Calculated properties

SnV₂I₆ (P3̄1m, No. 162) by r²SCAN+rVV10 => share of the positive part of the expansion at 300 K that modes with a negative Grüneisen parameter cancel, by r2SCAN 0.00 %